{"formula": "BaNiGa3 intermetallic", "sg": "I4mm", "xc": "r2SCAN meta-GGA", "average volume per atom [Å3/atom]": 20.7}